Calculated properties

formula; space group; system; theory; remark; result
m-hafnium oxide; -; Al on the Hf site, charge 0, spin 1/2, about C1 symmetry, nucleus: Hf with 7 O at 2.03 to 2.29 Å, 2.29 Å from the atom with the most spin; DFT-HSE06; a lower, rearranged state exists; "net spin on the atom (in its Voronoi cell) -0.009 electrons; net p spin on the atom (in its PAW sphere) -0.001 electrons; net d spin on the atom (in its PAW sphere) -0.009 electrons"
silicon (Si); -; Tl at a substitutional site, charge 0, spin 1/2, about C3v symmetry, nucleus: Si with 3 Si at 2.33 Å and 1 Tl at 2.64 Å, with the most spin; DD-PBE0 on HSE06 geometries; probably depends on the cell's size; net spin on the atom (in its Voronoi cell) 0.164 electrons
4H-silicon carbide; -; Y on the Si site, 4H polytype, charge 0, spin 1/2, on the quasi-cubic site of Si, about Cs symmetry, nucleus: Si with 4 C at 1.86 to 1.91 Å, 1.88 Å from the atom with the most spin, mean of 3 alike; PBEsol on HSE06 geometries; -; net spin on the atom (in its Voronoi cell) 0.006 electrons
sinoite (disilicon dinitride oxide); -; Si monovacancy, charge +1, spin 1/2, about C1 symmetry, nucleus: Si with 1 O at 1.62 Å and 3 N at 1.72 to 1.73 Å, 3.42 Å from the atom with the most spin; r2SCAN on HSE06 geometries; the state is in doubt; net spin on the atom (in its Voronoi cell) 0.001 electrons
IGZO (InGaZnO4); P2/m, no. 10; Li-Si pair (Li_{Zn}–Si_{Ga}), Ga and Zn ordered in rows, charge +1, spin 1/2, about C1 symmetry, nucleus: Si with 4 O at 1.64 to 1.68 Å, part of the defect, 5.08 Å from the atom with the most spin; PBEsol on HSE06 geometries; -; net spin on the atom (in its Voronoi cell) 0.000 electrons
β-silicon nitride; -; Au on the Si site, charge +1, spin 1, about C1 symmetry, nucleus: Au with 4 N at 1.94 to 2.14 Å, part of the defect, 1.94 Å from the atom with the most spin; r2SCAN on HSE06 geometries; -; net spin on the atom (in its Voronoi cell) 0.359 electrons
zinc-blende SiGe; -; vacancy-vacancy pair (V_{Ge}–V_{Si}), an ordered alloy, charge -1, spin 1/2, about C1 symmetry, nucleus: Si with 4 Ge at 2.39 to 2.43 Å, 5.88 Å from the atom with the most spin; DD-PBE0 on HSE06 geometries; "the ground state is unsure; sensitive to the k-mesh"; net spin on the atom (in its Voronoi cell) 0.054 electrons
low quartz (silica); -; H-O pair (H_{i}–O_{i}), charge 0, spin 1/2, about C1 symmetry, nucleus: Si with 4 O at 1.60 to 1.61 Å, 2.9 Å from the atom with the most spin; r2SCAN on HSE06 geometries; -; net spin on the atom (in its Voronoi cell) -0.001 electrons
gallium arsenide (GaAs); -; As interstitial, charge 0, spin 1/2, about Cs symmetry, nucleus: As with 4 Ga at 2.43 to 2.48 Å, 4.63 Å from the atom with the most spin, mean of 2 alike; r2SCAN on HSE06 geometries; -; net spin on the atom (in its Voronoi cell) 0.036 electrons
cubic Y2O3; Ia-3; interstitial O, charge +1, spin 1/2, about C1 symmetry, nucleus: Y with 7 O at 2.18 to 2.33 Å, 2.31 Å from the atom with the most spin; DD-PBE0 on HSE06 geometries; -; net spin on the atom (in its Voronoi cell) -0.005 electrons
rutile tin dioxide; -; Fe on the Sn site, charge +1, spin 3/2, about D2h symmetry, nucleus: Sn with 6 O at 2.04 to 2.12 Å, 3.17 Å from the atom with the most spin, mean of 2 alike; r2SCAN on HSE06 geometries; the ground state is unsure; net spin on the atom (in its Voronoi cell) 0.007 electrons